Computed values

When Br₈CsGa₂Pa (space group P1̄) is calculated with r²SCAN+rVV10, the number of 5f electrons per protactinium atom in filled states is 1.6, the normalized first moment of the occupied Pa 5f projected density of states about the VBM is -2.39 eV, the number of 4p electrons per bromine atom in filled states is 5.2 and the normalized first moment of the occupied Br 4p projected density of states about the VBM is -2.60 eV.

When AlCuPdSc (space group F4̄3m) is calculated with r2SCAN, the number of 3d electrons per scandium atom in filled states is 1.9, the occupied Sc 3d band centre relative to E_F is -2.46 eV, the number of 4d electrons per palladium atom in filled states is 9.3, the occupied Pd 4d band centre relative to E_F is -3.78 eV, the number of 3d electrons per copper atom in filled states is 9.7 and the occupied Cu 3d band centre relative to E_F is -3.38 eV.

When CsMgCl3·6H2O (space group C2/c) is calculated with r2SCAN, the number of 5p electrons per cesium atom in filled states is 6.0, the normalized first moment of the occupied Cs 5p projected density of states about the VBM is -5.55 eV, the number of 2p electrons per oxygen atom in filled states is 5.1, the normalized first moment of the occupied O 2p projected density of states about the VBM is -3.72 eV, the number of 1s electrons per hydrogen atom in filled states is 0.4 and the normalized first moment of the occupied H 1s projected density of states about the VBM is -6.52 eV.

When Cl₆CsP (space group R3̄m) is calculated with r²SCAN+rVV10, the number of 5p electrons per cesium atom in filled states is 6.0, the normalized first moment of the occupied Cs 5p projected density of states about the VBM is -6.40 eV, the number of 3p electrons per phosphorus atom in filled states is 2.6, the number of 3p electrons per chlorine atom in filled states is 5.3 and the normalized first moment of the occupied Cl 3p projected density of states about the VBM is -1.99 eV.

When BiEuHgK (space group F4̄3m) is calculated with r²SCAN+rVV10, the number of 3p electrons per potassium atom in filled states is 6.0, the normalized first moment of the occupied K 3p projected density of states about the VBM is -14.87 eV, the number of 5d electrons per europium atom in filled states is 1.5, the number of 4f electrons per europium atom in filled states is 6.9, the normalized first moment of the occupied Eu 4f projected density of states about the VBM is -0.27 eV and the number of 5d electrons per mercury atom in filled states is 9.9.

We ran r2SCAN on CsNb₂NdO₇ (space group P4/mmm) and found that its number of 2p electrons per oxygen atom in filled states is 4.9 and its normalized first moment of the occupied O 2p projected density of states about the VBM is -2.52 eV.

We ran r2SCAN on Fe₄Ge₂Lu (space group P4₂/mnm) and found that its number of 4s electrons per germanium atom in filled states is 1.4, its occupied Ge 4s band centre relative to E_F is -9.58 eV, its number of 4p electrons per germanium atom in filled states is 3.3 and its occupied Ge 4p band centre relative to E_F is -3.71 eV.

When Zn2GaF8 (space group P-1) is calculated with r²SCAN+rVV10, the number of 2p electrons per fluorine atom in filled states is 5.6 and the occupied F 2p band centre relative to E_F is -2.15 eV.

We ran r²SCAN+rVV10 on BaCu (space group P6₃/mmc) and found that its number of 5p electrons per barium atom in filled states is 6.0, its occupied Ba 5p band centre relative to E_F is -14.26 eV, its number of 3d electrons per copper atom in filled states is 9.9 and its occupied Cu 3d band centre relative to E_F is -3.00 eV.

We ran r2SCAN on InY₆Zn₂ (space group Immm) and found that its number of 4d electrons per yttrium atom in filled states is 2.1, its occupied Y 4d band centre relative to E_F is -1.19 eV, its number of 3d electrons per zinc atom in filled states is 9.9, its occupied Zn 3d band centre relative to E_F is -7.15 eV, its number of 5s electrons per indium atom in filled states is 1.2 and its occupied In 5s band centre relative to E_F is -5.66 eV.

When Au₄InMgY₂ (space group P4/mmm) is calculated with r2SCAN, the number of 5p electrons per indium atom in filled states is 2.5 and the occupied In 5p band centre relative to E_F is -3.05 eV.

When CsH₈Rb₃Zn₂ (space group P3̄m1) is calculated with r2SCAN, the number of 5p electrons per cesium atom in filled states is 6.0, the normalized first moment of the occupied Cs 5p projected density of states about the VBM is -7.85 eV, the number of 4p electrons per rubidium atom in filled states is 6.0, the normalized first moment of the occupied Rb 4p projected density of states about the VBM is -10.23 eV, the number of 3d electrons per zinc atom in filled states is 10 and the normalized first moment of the occupied Zn 3d projected density of states about the VBM is -4.80 eV.

When AsFe₂P (space group Pmc2₁) is calculated with r2SCAN, the number of 3d electrons per iron atom in filled states is 7.0, the occupied Fe 3d band centre relative to E_F is -2.25 eV, the number of 4s electrons per arsenic atom in filled states is 1.6, the occupied As 4s band centre relative to E_F is -12.13 eV, the number of 4p electrons per arsenic atom in filled states is 3.6 and the occupied As 4p band centre relative to E_F is -4.67 eV.

We ran r²SCAN+U on LiO₅SiU (space group C2/c) and found that its number of 2p electrons per oxygen atom in filled states is 4.9 and its normalized first moment of the occupied O 2p projected density of states about the VBM is -3.05 eV.

We ran r²SCAN+rVV10 on C₂₆H₃₄O₈ (space group P1) and found that its number of 2p electrons per carbon atom in filled states is 2.7, its normalized first moment of the occupied C 2p projected density of states about the VBM is -5.05 eV, its number of 1s electrons per hydrogen atom in filled states is 0.7, its normalized first moment of the occupied H 1s projected density of states about the VBM is -5.04 eV, its number of 2p electrons per oxygen atom in filled states is 4.5 and its normalized first moment of the occupied O 2p projected density of states about the VBM is -4.21 eV.

We ran r2SCAN on Al₃CuMg₂ (space group P6₃/mmc) and found that its number of 3d electrons per copper atom in filled states is 9.7, its occupied Cu 3d band centre relative to E_F is -4.03 eV, its number of 3p electrons per aluminum atom in filled states is 2.8 and its occupied Al 3p band centre relative to E_F is -3.84 eV.

When Au7Ga3Sn (space group C2/m) is calculated with r2SCAN, the number of 5s electrons per tin atom in filled states is 1.8, the occupied Sn 5s band centre relative to E_F is -6.85 eV, the number of 5p electrons per tin atom in filled states is 2.5 and the occupied Sn 5p band centre relative to E_F is -3.47 eV.

When MgNa₂Te₂ (space group Ibam) is calculated with r²SCAN+rVV10, the number of 5s electrons per tellurium atom in filled states is 1.8, the normalized first moment of the occupied Te 5s projected density of states about the VBM is -9.77 eV, the number of 5p electrons per tellurium atom in filled states is 5.3 and the normalized first moment of the occupied Te 5p projected density of states about the VBM is -1.23 eV.

When Ag₂S₄SnY (space group I4̄m2) is calculated with r2SCAN, the number of 3p electrons per sulfur atom in filled states is 4.8 and the occupied S 3p band centre relative to E_F is -3.42 eV.

We ran r2SCAN on Ag₇Ca₃Pd₂ (space group R3̄m) and found that its number of 4d electrons per palladium atom in filled states is 9.6, its occupied Pd 4d band centre relative to E_F is -2.22 eV, its number of 4d electrons per silver atom in filled states is 9.9 and its occupied Ag 4d band centre relative to E_F is -5.03 eV.

When O₆Te₂Tl (space group Fd3̄m) is calculated with r2SCAN, the number of 6s electrons per thallium atom in filled states is 2.0, the occupied Tl 6s band centre relative to E_F is -5.33 eV, the number of 6p electrons per thallium atom in filled states is 0.4, the occupied Tl 6p band centre relative to E_F is -4.97 eV, the number of 5s electrons per tellurium atom in filled states is 0.9 and the occupied Te 5s band centre relative to E_F is -11.03 eV.

We ran r2SCAN on Mo₆NbV₂ (space group P1̄) and found that its number of 4d electrons per niobium atom in filled states is 4.3, its occupied Nb 4d band centre relative to E_F is -2.21 eV, its number of 3d electrons per vanadium atom in filled states is 3.9, its occupied V 3d band centre relative to E_F is -1.51 eV, its number of 4d electrons per molybdenum atom in filled states is 5.2 and its occupied Mo 4d band centre relative to E_F is -2.59 eV.

When AsSbTe₃ (space group Pnma) is calculated with r²SCAN+rVV10, the number of 4p electrons per arsenic atom in filled states is 3.0, the normalized first moment of the occupied As 4p projected density of states about the VBM is -4.09 eV, the number of 5s electrons per tellurium atom in filled states is 1.9, the normalized first moment of the occupied Te 5s projected density of states about the VBM is -11.15 eV, the number of 5p electrons per tellurium atom in filled states is 4.2 and the normalized first moment of the occupied Te 5p projected density of states about the VBM is -2.72 eV.

We ran r²SCAN+rVV10 on C₁₀H₁₆N₂O₇ (space group P1) and found that its number of 2p electrons per nitrogen atom in filled states is 3.8 and its normalized first moment of the occupied N 2p projected density of states about the VBM is -6.04 eV.